First-principles data

Formula & Space group & Case & Functional & Remark & Electron affinity [eV] \\
\hline
Sr2NF & Fd-3m & (210) surface, ending in N (out of Sr2N2F2) over Sr, Sr2NF2 (out of Sr2N2F2) and Sr, from the bulk band edges & HSE06 & - & 0.92 \\
grossite (calcium dialuminate) & - & (100) surface, top layer O, then Al, from the bulk band edges & HSE06 & - & 1.81 \\
AlInCaS4(001) surface & Cmcm & top layer half a layer of Ca, then S, from the bulk band edges & r2SCAN & - & 2.99 \\
PdH2S4O14(101) surface & P21/c & top layer O (out of SO3), then H, SO (out of SO3), half a layer of O, half a layer of O, O, half a layer of O, 2 O (out of SO3), S, H, Pd, S, SO2 (out of SO3) and 2 O, from the bulk band edges & r2SCAN+rVV10 & - & 5.61 \\
In2Ba7Se6F8(001) surface & C2/m & top layer half a layer of BaF2, then Ba, from the bulk band edges & HSE06 & - & 2.51 \\
Ba2Ge & Pnma & (100) surface, ending in Ba over Ba and 2 Ge, from the bulk band edges & r2SCAN & The ionisation energy lies outside the usual range, so it may be wrong & 1.60 \\
Sr2Ga2S5 & Pbca & (001) surface, ending in Sr over S, from the bulk band edges & HSE06 & - & 1.37 \\
Sr3Cu3(PO4)4 & C2/c & (100) surface, ending in Cu over O, from the bulk band edges & r2SCAN & - & 5.05 \\
KSi2P3(11-1) surface & C2/c & top layer 2 P, then Si and 2 P, from the bulk band edges & HSE06 & - & 3.27 \\
InCa2LiGe2(001) surface & Pnma & top layer LiCaGe, then In, from the bulk band edges & HSE06 & - & 2.68 \\
In2Sr2O5(100) surface & C2/m & top layer O, then SrO, from the bulk band edges & HSE06 & - & 1.79 \\
Al4MnZnSe8(110) surface & P-4 & top layer ZnAlSe2 (out of ZnMnAl2Se4), then Al2Se4, from the bulk band edges & HSE06 & - & 3.67 \\